Ti2CoAl3 (R-3m), at 4 GPa | r²SCAN | density of states within about 0.2 eV of the Fermi energy: 0.828 states/eV per atom